{"compound": "PbMg2Ba2Ge", "space_group": "Imma, no. 74", "method": "r2SCAN", "polycrystalline shear wave velocity [km/s]": 2.063, "Debye temperature derived from elastic moduli [K]": 214.9}
{"compound": "Sn2CdZnSb4", "space_group": "I-4, no. 82", "method": "WC", "polycrystalline shear wave velocity [km/s]": 1.861, "Debye temperature derived from elastic moduli [K]": 192.4}
{"compound": "Ni3RuCu3Mo", "space_group": "Pmm2, no. 25", "method": "r2SCAN", "polycrystalline shear wave velocity [km/s]": 2.545, "Debye temperature derived from elastic moduli [K]": 373.1}
{"compound": "Al3InP2Sb2", "space_group": "Cm, no. 8", "method": "PET-MAD-S 1.6 (machine-learned potential)", "polycrystalline shear wave velocity [km/s]": 2.752, "Debye temperature derived from elastic moduli [K]": 308.0}
{"compound": "HgCd5Mg2S8", "space_group": "Fmm2, no. 42", "method": "PET-MAD-S 1.6 (machine-learned potential)", "polycrystalline shear wave velocity [km/s]": 1.888, "Debye temperature derived from elastic moduli [K]": 217.6}
{"compound": "Sn2Li4SO5", "space_group": "Cm, no. 8", "method": "MACE-MPA-0+D3(BJ) (machine-learned potential)", "polycrystalline shear wave velocity [km/s]": 2.502, "Debye temperature derived from elastic moduli [K]": 352.0}
{"compound": "C3Sn3Si2", "space_group": "Cm, no. 8", "method": "PET-MAD-S 1.6 (machine-learned potential)", "polycrystalline shear wave velocity [km/s]": 3.677, "Debye temperature derived from elastic moduli [K]": 474.9}
{"compound": "Ga4B2N4AsP", "space_group": "Cm, no. 8", "method": "r2SCAN", "polycrystalline shear wave velocity [km/s]": 4.579, "Debye temperature derived from elastic moduli [K]": 662.0}
{"compound": "Au4Y4SiGe3", "space_group": "Cm, no. 8", "method": "PBEsol", "polycrystalline shear wave velocity [km/s]": 2.374, "Debye temperature derived from elastic moduli [K]": 289.6}
{"compound": "Ba3Hf3As2P4", "space_group": "P-1", "method": "r2SCAN", "polycrystalline shear wave velocity [km/s]": 2.643, "Debye temperature derived from elastic moduli [K]": 297.4}
{"compound": "La4Co2SiGe3", "space_group": "Cm", "method": "PET-OMat-S (machine-learned potential)", "polycrystalline shear wave velocity [km/s]": 2.064, "Debye temperature derived from elastic moduli [K]": 241.8}
{"compound": "In3AlSc2Te8", "space_group": "C2/m, no. 12", "method": "PET-MAD-S 1.6 (machine-learned potential)", "polycrystalline shear wave velocity [km/s]": 1.682, "Debye temperature derived from elastic moduli [K]": 175.8}
{"compound": "Mn11FePt4Pd2Ni2", "space_group": "I4mm", "method": "PET-OMat-S (machine-learned potential)", "remark": "doubtful: it relaxed to a cell whose proportions differ from the given one's by over 8%", "polycrystalline shear wave velocity [km/s]": 2.061, "Debye temperature derived from elastic moduli [K]": 286.5}
{"compound": "CdZn3SSe2Te", "space_group": "Pm, no. 6", "method": "Stillinger-Weber (force field)", "polycrystalline shear wave velocity [km/s]": 2.518, "Debye temperature derived from elastic moduli [K]": 287.6}
{"compound": "MgZn2NiO4", "space_group": "Cmmm", "method": "HSE06", "polycrystalline shear wave velocity [km/s]": 3.995, "Debye temperature derived from elastic moduli [K]": 626.0}
{"compound": "Zn2Cd3Te4Se", "space_group": "Cm, no. 8", "method": "PET-MAD-S 1.6 (machine-learned potential)", "polycrystalline shear wave velocity [km/s]": 1.738, "Debye temperature derived from elastic moduli [K]": 184.5}
{"compound": "BiIn4Ag2SbTe4", "space_group": "C222, no. 21", "method": "PET-OMat-S (machine-learned potential)", "polycrystalline shear wave velocity [km/s]": 1.535, "Debye temperature derived from elastic moduli [K]": 154.8}
{"compound": "GaZnCuS3", "space_group": "Cm, no. 8", "method": "PBEsol", "polycrystalline shear wave velocity [km/s]": 2.867, "Debye temperature derived from elastic moduli [K]": 360.2}
{"compound": "GaAl4As4Sb", "space_group": "I-4m2", "method": "PBEsol", "polycrystalline shear wave velocity [km/s]": 2.995, "Debye temperature derived from elastic moduli [K]": 343.5}
{"compound": "Li2BaSiSTeSe2", "space_group": "Cm", "method": "PET-OMat-S (machine-learned potential)", "polycrystalline shear wave velocity [km/s]": 1.958, "Debye temperature derived from elastic moduli [K]": 217.7}
{"compound": "In4SrBaP4", "space_group": "P2/m, no. 10", "method": "PET-MAD-S 1.6 (machine-learned potential)", "polycrystalline shear wave velocity [km/s]": 2.576, "Debye temperature derived from elastic moduli [K]": 282.5}
{"compound": "Al5N3As2", "space_group": "C2, no. 5", "method": "PET-MAD-S 1.6 (machine-learned potential)", "polycrystalline shear wave velocity [km/s]": 4.493, "Debye temperature derived from elastic moduli [K]": 612.7}
{"compound": "HgBeS2", "space_group": "Pmn21, no. 31", "method": "PBEsol", "polycrystalline shear wave velocity [km/s]": 2.306, "Debye temperature derived from elastic moduli [K]": 288.2}
{"compound": "Ga5Sb2AsSe3", "space_group": "Pmm2", "method": "r2SCAN", "polycrystalline shear wave velocity [km/s]": 2.170, "Debye temperature derived from elastic moduli [K]": 239.5}
{"compound": "Mo6NiRh", "space_group": "Pm-3", "method": "r2SCAN", "polycrystalline shear wave velocity [km/s]": 3.143, "Debye temperature derived from elastic moduli [K]": 427.0}
{"compound": "Ga2RhRu2Mn", "space_group": "C2/m, no. 12", "method": "SevenNet-l3i5 (machine-learned potential)", "remark": "not the ground state", "polycrystalline shear wave velocity [km/s]": 2.264, "Debye temperature derived from elastic moduli [K]": 317.5}
{"compound": "Cd2Zn5HgS2Te6", "space_group": "Amm2", "method": "SevenNet-0 (machine-learned potential)", "polycrystalline shear wave velocity [km/s]": 1.528, "Debye temperature derived from elastic moduli [K]": 165.8}
{"compound": "SnGaAlMgAs4", "space_group": "I-4, no. 82", "method": "SevenNet-l3i5+D3(BJ) (machine-learned potential)", "polycrystalline shear wave velocity [km/s]": 2.045, "Debye temperature derived from elastic moduli [K]": 233.8}
{"compound": "PbMnSc", "space_group": "P4/nmm, no. 129", "method": "PBEsol", "polycrystalline shear wave velocity [km/s]": 2.023, "Debye temperature derived from elastic moduli [K]": 249.8}
{"compound": "AgCuPt12Zr2", "space_group": "I4/mmm, no. 139", "method": "EAM (force field)", "polycrystalline shear wave velocity [km/s]": 1.373, "Debye temperature derived from elastic moduli [K]": 184.7}
{"compound": "CaSr3Ba2", "space_group": "Amm2, no. 38", "method": "PBEsol", "polycrystalline shear wave velocity [km/s]": 1.381, "Debye temperature derived from elastic moduli [K]": 122.7}
{"compound": "Mo2Zr2SiGe", "space_group": "P21/m, no. 11", "method": "MACE-MPA-0 (machine-learned potential)", "polycrystalline shear wave velocity [km/s]": 3.617, "Debye temperature derived from elastic moduli [K]": 463.4}